Compound  Space group  Case  Theory  Remark  WF [eV]  experimental value
ScPdIn2 (110)  C2/m  6.7 Å thick film  r2SCAN+D3(BJ)  -  4.05  -
PtGeSb (010)  P2_1/c  9.7 Å thick film  GGA-PBEsol  -  4.76  -
Ir2AuZn3 (101)  P4/mmm  11.6 Å thick film  GGA-PBEsol  -  4.48  -
HfCo2Al5 (100)  I4/mmm  7.9 Å thick film  HSE06 hybrid DFT  -  4.49  -
U2N2Te  I4/mmm  (101) surface, 11.0 Å film  mBEEF  -  2.62  -
MoSi3C4 (010)  Cm  7.7 Å thick film  DFT-LDA  -  4.86  -
Zr2Ge  I4/mmm  (100) surface, 3.9 Å film  HSE06 hybrid DFT  -  3.60  -
Ag4Cu (110)  P4/nmm  8.1 Å thick film  r2SCAN+D3(BJ)  -  4.27  -
LaIrGe2Si (100)  I4mm  4.4 Å thick film  r2SCAN meta-GGA  -  4.21  -
MoCoNi2 (100)  I4/mmm  3.5 Å thick film  HSE06 hybrid DFT  -  4.73  -
Al (aluminum)  R-3m  (10-10)-oriented surface, 10.7 Å thick film  SCAN+rVV10  -  4.23  Al (Fm-3m): work function 4.25 eV (approximate value)
ordered Zr0.8Ti0.2Zn (110)  P4/mmm  6.9 Å thick film  HSE06 hybrid DFT  -  4.25  -
MgB  R-3m  (11-20) surface, 9.4 Å film  DFT-LDA  -  4.14  -
LaPdBi2  -  (101) surface slab, thickness ≈ 8 Å, indices referred to the ordered cell  GGA-PBEsol  -  4.15  -
Y3Sc2  C2/c  (001) surface, 8.3 Å film  GGA-PBEsol  -  3.18  -
W2SnTe2S2Se2  -  2D form  r2SCAN meta-GGA  doubtful  4.94  -
Ti2CO  I41/amd  (110) surface, 6.0 Å film  GGA-PBEsol  -  3.37  -
La4Ga2Al  R-3m  (10-11) surface, 13.3 Å film  SOGGA  -  2.72  -
ZrCd (101)  P4/nmm  8.7 Å thick film  GGA-PBEsol  -  3.77  -
MgFe2 (10-10)  P6_3/mmc  4.1 Å thick film  MGGAC  -  3.90  -
TiMoAl4  -  (001) surface slab, approximately 12 Å in thickness, {001}-oriented in the parent tetragonal frame, copper in place of the outermost titanium  GGA-PBEsol  -  4.63  -
TiAl2 (001)  Pmmn  8.4 Å thick film  GGA-PBEsol  -  4.62  -
Nb2Co  -  (101) surface slab, roughly 10 Å in thickness, outermost Co sites occupied by Ni  GGA-PBEsol  -  4.16  -
Au3Sn2Ge2 (001)  C2/m  6.2 Å thick film  r2SCAN meta-GGA  -  4.32  -